crystal  system  functional  remark  result
a-InGaZnO4 (low density, 5.24 g/cc)  O atom (neighbours Ga at 1.83 Å (which has 4 O), In at 2.05 Å (5 O), In at 2.18 Å (6 O)), pristine, quenched model 4, 1 eV broadening, energies calibrated against the measured ZnO peak  LAK with a full core hole on r2SCAN geometries  not checked against measurements; a learned potential made the glass  absolute height of the 1st of 3 peaks in the oxygen K-edge absorption spectrum 1.07 Mb; O K-edge XAS intensity at the top of peak 2 of 3 (as a cross section) 0.74 Mb; O K-edge NEXAFS cross section at the 3rd of 3 maxima 0.34 Mb
amorphous phase of In-Ga-Zn-O with 1:3:6 cation stoichiometry  O atom (neighbours Zn at 1.92 Å (which has 4 O), Zn at 1.94 Å (5 O), In at 2.08 Å (5 O)), pristine, quenched model 2, 1 eV broadening, energies calibrated against the measured ZnO peak  r2SCAN with half a core hole  not checked against measurements; a learned potential made the glass  O K-edge XAS cross section at the maximum of the sole peak 1.21 Mb
amorphous In-Zn-O with In:Zn = 1:1  O atom (neighbours Zn at 1.87 Å (which has 4 O), Zn at 2.01 Å (5 O), In at 2.18 Å (6 O), In at 2.18 Å (6 O)), pristine, quenched model 3, 1 eV broadening, energies calibrated against the measured ZnO peak  r2SCAN with half a core hole  not checked against measurements; a learned potential made the glass  absolute height of the 1st of 2 peaks in the oxygen K-edge absorption spectrum 1.03 Mb; O K-edge XAS intensity at the top of peak 2 of 2 (as a cross section) 1.16 Mb
amorphous phase of In-Ga-Zn-O with 4:1:1 cation stoichiometry  mean spectrum of 32 random O atoms, pristine, broadened by 1 eV, energies aligned to the experimental peak of ZnO  r2SCAN with half a core hole  not checked against measurements; a learned potential made the glass  absolute height of the 1st of 2 peaks in the oxygen K-edge absorption spectrum 0.92 Mb; O K-edge XAS intensity at the top of peak 2 of 2 (as a cross section) 0.94 Mb
amorphous phase of In-Ga-Zn-O with 1:3:2 cation stoichiometry  O atom (neighbours Ga at 1.93 Å (which has 4 O), Zn at 1.99 Å (4 O), Zn at 2.01 Å (4 O), In at 2.32 Å (5 O)), pristine, quenched model 1, 1 eV broadening, energies calibrated against the measured ZnO peak  r2SCAN with a full core hole  not checked against measurements; a learned potential made the glass  absolute height of the 1st of 3 peaks in the oxygen K-edge absorption spectrum 1.25 Mb; O K-edge XAS intensity at the top of peak 2 of 3 (as a cross section) 0.49 Mb; O K-edge NEXAFS cross section at the 3rd of 3 maxima 0.43 Mb
amorphous phase of In-Ga-Zn-O with 2:1:2 cation stoichiometry  O atom (neighbours Ga at 1.79 Å (which has 4 O), Ga at 1.88 Å (3 O), Zn at 2.03 Å (6 O); 2.68 Å from the defect) at an O vacancy (charge 0; the missing O was bonded to 1 In and 2 Ga; nearest metals Ga at 1.2 Å, In at 1.9 Å, Ga at 2.1 Å, Ga at 3.3 Å and Zn at 3.4 Å), spectrum broadened by 1 eV, photon energies calibrated using the experimental ZnO peak  r2SCAN with a full core hole  not checked against measurements; a learned potential made the glass; it may ionize in a larger cell  absolute height of the 1st of 3 peaks in the oxygen K-edge absorption spectrum 1.02 Mb; O K-edge XAS intensity at the top of peak 2 of 3 (as a cross section) 0.85 Mb; O K-edge NEXAFS cross section at the 3rd of 3 maxima 0.52 Mb
amorphous In-Zn-O with In:Zn = 1:3  O atom (neighbours Zn at 2.04 Å (which has 4 O), In at 2.15 Å (5 O), In at 2.18 Å (5 O), In at 2.26 Å (6 O)), pristine, quenched model 4, 1 eV broadening, energies calibrated against the measured ZnO peak  r2SCAN with a full core hole  not checked against measurements; a learned potential made the glass  absolute height of the 1st of 3 peaks in the oxygen K-edge absorption spectrum 1.27 Mb; O K-edge XAS intensity at the top of peak 2 of 3 (as a cross section) 0.74 Mb; O K-edge NEXAFS cross section at the 3rd of 3 maxima 0.37 Mb
amorphous Ga2O3  O atom (neighbours Ga at 1.82 Å (which has 4 O), Ga at 1.91 Å (5 O), Ga at 1.93 Å (5 O); 2.64 Å from the defect) at an O vacancy (charge +2; the missing O was bonded to 3 Ga; nearest metals Ga at 2.6 Å, Ga at 2.8 Å, Ga at 2.8 Å, Ga at 3.0 Å and Ga at 3.2 Å), 1 eV broadening, energy scale calibrated to ZnO's measured peak  r2SCAN with a full core hole  not checked against measurements; a learned potential made the glass  absolute height of the 1st of 3 peaks in the oxygen K-edge absorption spectrum 1.59 Mb; O K-edge XAS intensity at the top of peak 2 of 3 (as a cross section) 0.60 Mb; O K-edge NEXAFS cross section at the 3rd of 3 maxima 0.64 Mb
amorphous In-Ga oxide (In:Ga = 1:1)  O atom (neighbours Ga at 1.95 Å (which has 3 O), In at 2.23 Å (6 O), In at 2.23 Å (6 O), In at 2.37 Å (6 O); 2.6 Å from the defect) at an O vacancy (charge 0; the missing O was bonded to 1 In and 2 Ga; nearest metals Ga at 1.7 Å, Ga at 1.7 Å, In at 2.5 Å, In at 2.9 Å and Ga at 3.2 Å), 1 eV broadening, energy scale calibrated to ZnO's measured peak  r2SCAN with a full core hole  not checked against measurements; a learned potential made the glass  absolute height of the 1st of 2 peaks in the oxygen K-edge absorption spectrum 1.31 Mb; O K-edge XAS intensity at the top of peak 2 of 2 (as a cross section) 0.74 Mb
amorphous In-Ga-Zn oxide (In:Ga:Zn = 4:2:3)  O atom (neighbours In at 2.10 Å (which has 6 O), In at 2.11 Å (6 O), In at 2.17 Å (6 O), Zn at 2.34 Å (5 O)), defect-free, quenched sample 2, 1 eV broadening, energy scale calibrated to ZnO's measured peak  r2SCAN with a full core hole  not checked against measurements; a learned potential made the glass  absolute height of the 1st of 2 peaks in the oxygen K-edge absorption spectrum 0.98 Mb; O K-edge XAS intensity at the top of peak 2 of 2 (as a cross section) 0.89 Mb